splitting of CHNH* into co-products CH* and NH* on the (0001) face of cobalt by harmonic transition-state theory on rev-vdW-DF2 (remark: this method missed its lab check on barriers; the saddle has no imaginary mode on a rigid slab) → log10 of the rate constant of the forward reaction in s⁻¹ at 200 °C 4.9, log10 of the rate constant of the forward reaction in s⁻¹ at 300 °C 6.3, log10 of the rate constant of the forward reaction in s⁻¹ at 400 °C 7.3, lg(k_rev/s⁻¹) at 300 °C, site-normalised, unit coverages 2.1